Calculated properties

## the reaction CH3C(C)C(CH2)(CH3)O* → CH3C(C)C(CH)(CH3)O* + H* on Ru(0001)
rev-vdW-DF2 results
length of the breaking C-H bond in the transition state: 1.70 angstrom
imaginary frequency of the transition state (magnitude, rigid slab): 818 1/cm
net Bader charge of the adsorbate at the transition state: -1.27 e
ZPE correction to E_a,fwd: -0.14 eV

## reaction Mo((CH3)3CN)2Cl2* + O* → Mo(CH3C(CH2)(CH3)N)((CH3)3CN)Cl2* + OH* on Mo(110)
rev-vdW-DF2 results
length of the breaking C-H bond in the transition state: 1.52 angstrom
H-O bond length in the transition state (forming bond): 1.15 angstrom
imaginary frequency of the transition state (magnitude, rigid slab): 944 1/cm
net Bader charge of the adsorbate at the transition state: -3.28 e
ZPE correction to E_a,fwd: -0.16 eV